- orthorhombic Li3MgAlTe2Se2 in Pnma, No. 62: r2SCAN+rVV10 energy relative to the most stable decomposition products 47 meV/atom
- orthorhombic Rb2ZrO3 in Cmcm, No. 63: r2SCAN+rVV10 energy relative to the most stable decomposition products -45 meV/atom
- hexagonal La2TbAl6 in P6/mmm, No. 191: DFT (r2SCAN) energy relative to the most stable decomposition products 27 meV/atom, DOS at the Fermi level 0.38 per eV per atom
- trigonal Cd in P-3m1, No. 164: r2SCAN+rVV10 energy relative to the most stable decomposition products 9 meV/atom
- monoclinic Ca2BiF in P21/c, No. 14: r2SCAN+rVV10 energy relative to the most stable decomposition products 18 meV/atom
- Co2TaSn in Fm-3m: DFT (r2SCAN) energy relative to the most stable decomposition products 88 meV/atom, DOS at the Fermi level 0.25 per eV per atom
- monoclinic Na7Lu8AuS16 in C2, No. 5: DFT (r2SCAN) energy relative to the most stable decomposition products 22 meV/atom
- monoclinic Ca4PtO6 in C2/m, No. 12: DFT (r2SCAN) energy relative to the most stable decomposition products 27 meV/atom
- trigonal Ti(HPO3)2 in P-3, No. 147: r2SCAN+rVV10 energy relative to the most stable decomposition products -10 meV/atom
- trigonal Li2TiN2 in P-3m1, No. 164: DFT (r2SCAN) energy relative to the most stable decomposition products 22 meV/atom
- orthorhombic BaHg2CdS4 in I222, No. 23: r2SCAN+rVV10 energy relative to the most stable decomposition products 8 meV/atom
- orthorhombic K2PtF6 in Pnma, No. 62: r2SCAN+rVV10 energy relative to the most stable decomposition products 29 meV/atom